B2GP-PLYP-D3(BJ)//ωB97X-D3(BJ) gives the gas-phase dissociative electron attachment e⁻ + MeOCH2CH2OMe → CH3OCHCH2OCH3⁻ (as loosely held pieces) + H (parent molecule: 1,2-dimethoxyethane) (remark: not checked against measurements) a reaction threshold energy from thermochemistry at 0 K of 2.62 eV.
CCSD(T)//ωB97X-D3(BJ) gives the gas-phase ion-pair formation e⁻ + Co(allyl) → Co⁺ + allyl⁻ + e⁻ (remark: not checked against measurements) a reaction threshold energy from thermochemistry at 0 K of 9.09 eV.
PBE0-D3(BJ)//ωB97X-D3(BJ) predicts that the gas-phase dissociative ionization e⁻ + InMeF(dmp) → InMeF + dmp⁺ (rearranged) + 2 e⁻ (dmp: 3-dimethylaminopropyl) (remark: not checked against measurements) has a reaction threshold energy from thermochemistry at 0 K of 8.21 eV.
PBE0-D3(BJ)//ωB97X-D3(BJ) predicts that the gas-phase dissociative electron attachment e⁻ + BCl2(OPh) → BCl(OPh)⁻ + Cl (remark: not checked against measurements) has a reaction threshold energy from thermochemistry at 0 K of 4.06 eV.
PBE0-D3(BJ)//ωB97X-D3(BJ) gives neutral loss of NH3 on electron ionization of gaseous HfCl3(NH3) (products: HfCl3⁺ + NH3 + 2 e⁻) (remark: not checked against measurements) a reaction threshold energy from thermochemistry at 0 K of 8.76 eV.
CCSD(T)//ωB97X-D3(BJ) predicts that the gas-phase dissociative ionization e⁻ + GaMe(NH3) → Ga(NH3)⁺ + CH3 + 2 e⁻ (remark: not checked against measurements) has a reaction threshold energy from thermochemistry at 0 K of 7.61 eV.
r²SCAN-D4//ωB97X-D3(BJ) predicts that neutral loss of HCO on electron ionization of gaseous CF3CHO (products: CF3⁺ + HCO + 2 e⁻) (parent molecule: trifluoroacetaldehyde) has a reaction threshold energy from thermochemistry at 0 K of 12.36 eV.
B2GP-PLYP-D3(BJ)//ωB97X-D3(BJ) predicts that the gas-phase dissociative ionization e⁻ + AlH2(hmds) → AlH(hmds)⁺ (rearranged) + H + 2 e⁻ (hmds: bis(trimethylsilyl)amido) (remark: not checked against measurements) has a reaction threshold energy from thermochemistry at 0 K of 9.14 eV.
ωB97M-V//ωB97X-D3(BJ) gives the gas-phase dissociative electron attachment e⁻ + Ti(C5Me5)(OMe)2 → Ti(OMe)2⁻ + C5Me5 (remark: not checked against measurements) a reaction threshold energy from thermochemistry at 0 K of 3.31 eV.
ωB97M-V//ωB97X-D3(BJ) gives the gas-phase dissociative electron attachment e⁻ + Hf(MeCp)Me → HfMe + MeCp⁻ (remark: not checked against measurements; spin-contaminated) a reaction threshold energy from thermochemistry at 0 K of 2.70 eV.
B2GP-PLYP-D3(BJ)//ωB97X-D3(BJ) gives the gas-phase dissociative electron attachment e⁻ + SiF(OMe) → SiF⁻ + OCH3 (remark: not checked against measurements) a reaction threshold energy from thermochemistry at 0 K of 4.20 eV.
PBE0-D3(BJ)//ωB97X-D3(BJ) predicts that dissociative ionization of gas-phase WF6 by electron impact to give WF5⁺ + F + 2e⁻ (remark: not checked against measurements) has a reaction threshold energy from thermochemistry at 0 K of 13.96 eV.